Computed values

Formula	System	Functional	Q_Bader of Mo (ground state) [e]	net Bader charge of the core-ionized molybdenum atom, core-hole charge included [e]
bare Mo(110) surface	surface Mo atom (bonded to 10 Mo, and to C of the adsorbate; 0.1 Å above the adsorbate-free surface's top heavy atom) beside intact adsorbed 1,3-dimethylimidazol-2-ylidene, adsorbate coverage of 0.89 per nm²	r2SCAN on r2SCAN+rVV10 geometries	0.29	-0.18